We ran LAK on r2SCAN geometries on an In atom (with a share of the trapped electrons; neighbours O at 2.15, 2.20, 2.20, 2.21 and 2.56 Å; nearest metal In at 2.80 Å; 4.25 Å from the defect) at interstitial H (charge -1; as a hydroxyl; nearest metals Ga at 2.3 Å, Ga at 2.8 Å, In at 3.3 Å, In at 3.3 Å and In at 3.6 Å) in InGaZnO4 (amorphous, quench rate = 270 K/ps) (remark: such values missed their lab check, which had only other elements; a learned potential made the glass; metals trap two of the electrons, and in HSE06 such forms are almost never as stable as charge +1; the sign means little, as η is near 1) and found that its quadrupole coupling constant C_Q of ¹¹⁵In is 105 MHz and its ηQ is 0.96.